compound	case	method	remark	activation energy of non-dissociative desorption at 250 °C (Arrhenius) [eV]	log10 of the molecular desorption rate constant in s⁻¹ at 150 °C	log10 of the molecular desorption rate constant in s⁻¹ at 250 °C	log10 of the molecular desorption rate constant in s⁻¹ at 350 °C	log10 of the molecular desorption rate constant in s⁻¹ at 450 °C
a-SiO2 with 4.1 F/nm²	aniline adsorbed, 1.45 nm² cell	transition-state theory on HSE06-D3(BJ)//r2SCAN+rVV10	not checked against measurements; one patch of a glass that a learned potential made; the slab has a lower form	0.67	9.0	10.5	11.5	12.3